polar orthorhombic (Pca21) ZrO2 with Ba on 3.12% of the cation sites and compensating vacancies on 1.56% of the O sites, (111) film at -2% biaxial strain, one quasi-random Zr31BaO63 cell, uniform polarization reversal with the polar and spacer layers swapping roles; r2SCAN+rVV10; mean displacement of the anion sublattice relative to the cation sublattice 0.545 Å; path-averaged effective charge of an anion -1.97 e